Task: estimate the LDA result for a two-dimensional (2D) nanosheet of B4PN3 (remark: doubtful: the cell and its end members may not have kept one structure).
Answer: mixing energy relative to isostructural BN and BP sheets 372.8 meV per atom

Q: What does WC give for a two-dimensional (2D) nanosheet of B3P2N (remark: doubtful: it includes the strain energy of another functional's geometry)?
A: The mixing energy relative to isostructural BN and BP sheets is 152.6 meV per atom.